First-principles data

InFeTa2O8 (Cm, monoclinic) by r2SCAN -> largest spin moment on one atom 4.141 μB